{"compound": "Cs3PbMn2Br9", "space_group": "P-3m1", "method": "r2SCAN+U+rVV10", "computed band gap E_g [eV]": 3.15}
{"compound": "RbLiErCl5", "space_group": "C2/c", "method": "HSE06", "remark": "4f levels left out", "computed band gap E_g [eV]": 6.44}
{"compound": "K3LiAuO4", "space_group": "C2/c", "method": "r2SCAN", "computed band gap E_g [eV]": 0.00}
{"compound": "RbHgPd2F8", "space_group": "P-1", "method": "r2SCAN", "computed band gap E_g [eV]": 0.20}
{"compound": "SrCrFeP2", "space_group": "I-4m2", "method": "HSE06", "computed band gap E_g [eV]": 0.00}
{"compound": "Sr2Pb2HoCu3O8", "space_group": "P2_1/c", "method": "HSE06", "remark": "4f levels left out", "computed band gap E_g [eV]": 2.42}
{"compound": "TlIr(PO4)2", "space_group": "C2/m", "method": "HSE06", "computed band gap E_g [eV]": 1.23}
{"compound": "Ca4SnS5", "space_group": "I4", "method": "HSE06", "computed band gap E_g [eV]": 2.12}
{"compound": "Rb2LiRhH6", "space_group": "P-3m1", "method": "r2SCAN", "computed band gap E_g [eV]": 3.61}
{"compound": "C8H9BrN2O4", "space_group": "P-1", "method": "r2SCAN+rVV10", "computed band gap E_g [eV]": 2.07}
{"compound": "Ag3RuBr7", "space_group": "Cm", "method": "HSE06", "computed band gap E_g [eV]": 0.80}
{"compound": "Rb3V3O8", "space_group": "P-3m1", "method": "HSE06", "computed band gap E_g [eV]": 2.84}
{"compound": "TaPd2Te3", "space_group": "P2_1/m", "method": "HSE06", "computed band gap E_g [eV]": 0.00}
{"compound": "C10H10CoF6O5", "space_group": "P-1", "method": "r2SCAN+rVV10", "computed band gap E_g [eV]": 1.65}
{"compound": "InSnSb", "space_group": "P6_3mc", "method": "HSE06", "computed band gap E_g [eV]": 0.00}
{"compound": "Li2Tl3NpS6", "space_group": "C2/m", "method": "r2SCAN", "computed band gap E_g [eV]": 0.53}